{"compound": "solid Mo(C5H4tBu)2(S2)", "system": "molecular crystal, space group P21/c, 4 formula units per primitive cell", "method": "rev-vdW-DF2", "⟨Mo–S⟩ [angstrom]": 2.463, "⟨Mo–C⟩ [angstrom]": 2.328, "shortest intermolecular S···H distance [angstrom]": 2.60, "shortest intermolecular C···H distance [angstrom]": 2.69, "shortest intermolecular H···H distance [angstrom]": 2.17}